[r2SCAN+rVV10] praseodymium neodymium chloride (PrNdCl3) in C2/m: average electron effective mass = 1.80 m₀
[r2SCAN+rVV10] C28H28N2NiO2S4 in P-1: average electron effective mass = 11.00 m₀
[r2SCAN+rVV10] Tl2OsBr4Cl2 in C2/m: average electron effective mass = 5.30 m₀
[r2SCAN+rVV10] C15H12ClNO5 in P-1: average electron effective mass = 5.20 m₀
[r2SCAN] bismuth gallium oxide (Bi3GaO6) in Cmc2_1: average electron effective mass = 0.96 m₀
[r2SCAN] Ag2SiAs2 in I-42d: average electron effective mass = 0.23 m₀
[r2SCAN+rVV10] lanthanum indium tin bromide (LaInSn2Br8) in P2/m: average electron effective mass = 0.88 m₀
[r2SCAN+rVV10] Cs2SrGeBr6 in Fm-3m: average electron effective mass = 0.49 m₀
[r2SCAN+rVV10] C12H26Cl2N2O4Pd in P-1: average electron effective mass = 12.00 m₀
[r2SCAN+U] Fe5O7F3 in Pmn21: average electron effective mass = 3.90 m₀
[r2SCAN+U] magnesium manganese uranium oxide (MgMnUO6) in P4_2nm: average electron effective mass = 7.10 m₀
[r2SCAN] cesium rubidium zinc oxide (Cs4Rb2Zn2O5) in C2/m: average electron effective mass = 0.41 m₀
[r2SCAN] NaPO2F2 in P-1: average electron effective mass = 0.60 m₀
[r2SCAN+rVV10] rhodium bromide (RhBr3) in P-31c: average electron effective mass = 2.80 m₀
[r2SCAN+U] Li4FeWTe2O12 in P1: average electron effective mass = 1.60 m₀
[r2SCAN] Mg8ZnN6 in P63/mcm: average electron effective mass = 0.20 m₀
[r2SCAN] silver vanadium fluoride (Ag6VF12) in R-3: average electron effective mass = 14.00 m₀
[r2SCAN] rubidium copper uranium sulfide (Rb2Cu2US4) in C2/m: average electron effective mass = 14.00 m₀
[r2SCAN+rVV10] indium gallium selenide (InGaSe3) in C2/m: average electron effective mass = 0.16 m₀
[r2SCAN+U] calcium scandium molybdenum oxide (CaScMo2O8) in I-4: average electron effective mass = 4.30 m₀
[r2SCAN+rVV10] CaHAt in P4/nmm: average electron effective mass = 0.50 m₀
[r2SCAN+rVV10] cesium thulium hafnium telluride (Cs2Tm2HfTe6) in C2/m: average electron effective mass = 0.56 m₀
[r2SCAN+rVV10] C14H12N2O4Pb in P-1: average electron effective mass = 4.70 m₀
[r2SCAN] cesium lithium niobium oxide (CsLi6NbO6) in R-3m: average electron effective mass = 3.30 m₀